{"compound": "Sn3GeSi2N8", "space_group": "Pm, monoclinic", "system": "at 4 GPa", "method": "PET-MAD-S 1.6 (machine-learned potential)", "atomic volume [A^3/atom]": 13.1}
{"compound": "Ni5Ga3Pb2", "space_group": "Cmcm, orthorhombic", "method": "GGA-PBE", "atomic volume [A^3/atom]": 15.3}
{"compound": "Y2MnCoO6", "space_group": "P-6m2", "system": "+2% biaxial strain in the (11-20) plane", "method": "GGA-PBEsol", "remark": "not the ground state", "atomic volume [A^3/atom]": 12.2}
{"compound": "Pb2ZrTiO6", "space_group": "Amm2, orthorhombic", "system": "+2% uniaxial strain along [100]", "method": "SevenNet-l3i5 (machine-learned potential)", "atomic volume [A^3/atom]": 14.4}
{"compound": "WTiAl10", "space_group": "P312, trigonal", "method": "GGA-PBEsol", "atomic volume [A^3/atom]": 15.5}
{"compound": "Mg16GdAl12", "space_group": "R3m", "method": "PBE+U", "atomic volume [A^3/atom]": 20.3}
{"compound": "IrCo3GeSi3", "space_group": "R3, rhombohedral", "system": "at 7.5 GPa", "method": "GGA-PBE", "atomic volume [A^3/atom]": 11.6}
{"compound": "TaNb2C3", "space_group": "P-6m2, hexagonal", "method": "PET-MAD-S 1.6 (machine-learned potential)", "atomic volume [A^3/atom]": 13.1}
{"compound": "IrPt2Ni5Si8", "space_group": "Pm", "method": "GGA-PBEsol", "atomic volume [A^3/atom]": 12.9}
{"compound": "BeTe", "space_group": "Fm-3m, cubic", "method": "GGA-PBE", "atomic volume [A^3/atom]": 18.8}
{"compound": "Cs2CuAlBr6", "space_group": "Fm-3m, cubic", "method": "GGA-PBE", "atomic volume [A^3/atom]": 30.4}
{"compound": "CaPt5", "space_group": "P6/mmm, hexagonal", "system": "-1% biaxial strain in the (11-20) plane", "method": "GGA-PBEsol", "atomic volume [A^3/atom]": 17.6}